Calculated properties

Formula; Symmetry; System; Theory; Remark; Result
wurtzite GaN with Mg on 8.33% of the cation sites and O on 8.33% of the anion sites; -; stress-free, one quasi-random Ga44Mg4N44O4 cell, uniform polarization reversal through the layered hexagonal structure; DFT (LDA); -; spontaneous polarization (half the charge switched along c) 130.7 μC/cm²
interstitial hydrogen in amorphous indium gallium zinc oxide (In:Ga:Zn = 1:3:6); -; mean over sites; DFT-r2SCAN; "a learned potential made the glass; not checked against measurements; leaves out levels buried in the valence band, so may be too shallow; some of its traps are shallow in r2SCAN, and may ionise in a larger cell"; filled Kohn-Sham defect level relative to the conduction band minimum (charge -1, as a hydroxyl beside two trapped electrons) -0.44 eV
F on O's site in amorphous Ga2O3; -; at an O site originally bonded to Ga at 1.85 Å, Ga at 1.85 Å, Ga at 1.96 Å; HSE06 (relaxed in HSE06); "a learned potential made the glass; not checked against measurements; one site in one model; the ion has left its site, so it's more like an interstitial near a neutral vacancy"; transition level below conduction band (+1/-1) 0.10 eV
RuAl intermetallic; Pm-3m; (100) face, outer planes as cut: Ru/Al/Ru/Al at depths of 0.0/1.5/3.0/4.5 Å; optB88-vdW//rev-vdW-DF2; not checked against measurements; surface energy (at mid-range chemical potentials) 3.78 J/m²
a-In–Ga–Zn–O with cation ratio In:Ga:Zn = 2:1:2; -; "O atom (bonded to 1 In, 2 Ga and 1 Zn; to 2 Ga and 1 Zn without the defect; 3.50 Å from the defect) at an O vacancy (charge 0; the missing O was bonded to 1 In, 1 Ga and 1 Zn; nearest metals Zn at 1.7 Å, In at 1.8 Å, Ga at 2.4 Å, Zn at 2.9 Å and In at 3.2 Å)"; LAK on r2SCAN geometries; "such values missed their lab check; a learned potential made the glass"; quadrupole coupling C_Q of ¹⁷O -2.25 MHz
gas-phase reaction HfCp2(OtBu)2 → HfCp2(OtBu) + OtBu; -; -; PBE0-D3(BJ); not checked against measurements; "bond dissociation enthalpy at 298 K 401.8 kJ/mol; reaction entropy at 298 K and 1 bar 205 J/(mol K)"
aqueous cleavage of the Zr-O bond of Zr(OH)3-OSi(OH)3 (a cluster model of a silicate of Zr) by water; -; 3 further explicit waters, in pure water, hydrolysis; LC-ωPBE-D3(BJ)/SMD//B3LYP-D4; "this method missed its lab check; the change with temperature is unreliable; the metal has fewer neighbors than in many solids, so may react far more easily than its film; the metal may hold too few waters; ωB97M-V's barriers on metals are below measured ones; forms with a further bridge, which can be much lower, were left out"; "log10 of the Eyring rate per bond in s⁻¹ (80 °C, in pure water) 5.3; log10 of the Eyring rate per bond in s⁻¹ (160 °C, in pure water) 6.4"
Ti(C6H6)2* → Ti(C6H6)* + C6H6* step on the Al-terminated (110) facet of γ-TiAl; -; -; RPBE//rev-vdW-DF2; "may include the slab's own magnetism; the saddle is mainly another motion than the bond's breaking; the reactant is unbound in this method, so this means little"; activation barrier from the adsorbed reactant 1.28 eV